compound	space group	method	ΔE$_f$ [eV/atom]
Hf-Zn-In compound Hf$_5$ZnIn$_4$	P4/mmm, tetragonal	DFT (r2SCAN)	-0.24
Cu$_2$KH$_3$Se$_2$O$_{10}$	C2/m, monoclinic	r2SCAN+U	-1.07
Mg-Ta-Pd compound MgTaPd$_{14}$	P4/mmm, tetragonal	DFT (r2SCAN)	-0.28
BaF6Nb	C2/m	DFT (r2SCAN)	-3.66
lithium cadmium indium chloride (LiCdIn$_2$Cl$_5$)	Cmc2$_1$, orthorhombic	r2SCAN+rVV10	-1.37
SrCu9Si4	I4/mcm	DFT (r2SCAN)	-0.24
LaZn2Sn2	Cmcm	DFT (r2SCAN)	-0.41
yttrium cobalt germanide (YCo$_2$Ge$_2$)	I4/mmm, tetragonal	DFT (r2SCAN)	-0.56
LaYI5	P21/m	r2SCAN+rVV10	-1.63
Ti-Rh-Pd-Ga compound TiRhPdGa	I-4m2, tetragonal	DFT (r2SCAN)	-0.81
lanthanum rhodium antimonide (La$_3$Rh$_7$Sb$_4$)	C2/m, monoclinic	DFT (r2SCAN)	-0.82
La-Rh-Au compound La$_5$RhAu$_2$	Pbam, orthorhombic	DFT (r2SCAN)	-0.70
C$_6$H$_2$F$_4$	P2$_1$/c, monoclinic	r2SCAN+rVV10	-0.66
strontium nickel silver germanide (SrNiAgGe)	P4/nmm, tetragonal	DFT (r2SCAN)	-0.34
ZnCuAg$_2$Ba$_2$F$_{14}$	C2/c, monoclinic	DFT (r2SCAN)	-2.41
IrAg$_3$Cl$_6$F$_2$	C2/m, monoclinic	DFT (r2SCAN)	-0.80
calcium silver germanide (Ca$_3$Ag$_7$Ge$_4$)	Imm2, orthorhombic	DFT (r2SCAN)	-0.30
C$_{24}$H$_{20}$Cl$_2$CuN$_4$O$_4$	P-1, triclinic	r2SCAN+rVV10	-0.16
calcium platinum gold oxide (CaPt$_2$AuO$_6$)	Cmmm, orthorhombic	DFT (r2SCAN)	-1.09
Ba-Mg-Ga compound BaMgGa	P-62m, hexagonal	DFT (r2SCAN)	-0.30
Sn$_2$IrNiMg$_2$Li$_2$	P-4m2, tetragonal	DFT (r2SCAN)	-0.41
yttrium platinum copper silicide (Y$_2$Pt$_4$CuSi$_3$)	P-4m2, tetragonal	DFT (r2SCAN)	-1.07
cesium strontium manganese chloride (CsSrMn$_2$Cl$_8$)	P-3, trigonal	r2SCAN+U+rVV10	-1.83
Bi$_2$Ge$_3$S$_6$	R3m, rhombohedral	r2SCAN+rVV10	-0.24